Simulation summary

According to PBEsol+SOC, the neutral Te vacancy (V(Te)) (site 2 of 2) in Ge6SSe3Te2 (space group P3m1) (supercell size: 36 atoms, reference: pure elements) (remark: doubtful: it includes the strain energy of another functional's geometry) has a formation energy of 2.32 eV. According to LDA, a neutral H interstitial in Ba3AgSb2O9 (space group P-3m1) (45-atom cell, from the pure elements) (remark: doubtful: it includes the strain energy of another functional's geometry) has a formation energy of -1.38 eV. At the rev-vdW-DF2 level, a neutral Se self-interstitial (Se(i)) in Ga2RaSe6Si (space group P1) (supercell size: 30 atoms, reference: pure elements) (remark: doubtful: it includes the strain energy of another functional's geometry) shows a formation energy of 1.46 eV. At the SOGGA level, neutral antisite Ni on the Co sublattice (Ni(Co)) (next to 4 Ni and 8 Pt) in Co-Pt-Ni compound Co3Pt4Ni (space group I4/mmm) (supercell size: 32 atoms, reference: pure elements) (remark: doubtful: it includes the strain energy of another functional's geometry) shows a formation energy of -0.10 eV. According to PBEsol, the neutral Ga vacancy (V(Ga)) in ordered Zr2Ga0.5Al0.5 (space group P4/mcc) (supercell size: 24 atoms, reference: pure elements) has a formation energy of 2.67 eV. According to PET-OMat-S (machine-learned potential), neutral antisite Ga on the Se sublattice (Ga(Se)) (site 2 of 4) in GaIn3S2Se2 (space group P3m1) (supercell size: 48 atoms, reference: pure elements) (remark: doubtful: it includes the strain energy of another functional's geometry) has a formation energy of 2.15 eV. At the r2SCAN level, the neutral Si vacancy (V(Si)) (site 1 of 2) in RuNi3Si8 (ruthenium nickel silicide) (space group Fmmm) (supercell size: 24 atoms, reference: pure elements) shows a formation energy of 1.78 eV. At the PET-OMAD-S (machine-learned potential) level, a neutral N interstitial defect (N(i)) in Y-Ru-Al compound YRuAl11 (space group P-1) (supercell size: 26 atoms, reference: pure elements) shows a formation energy of -1.83 eV.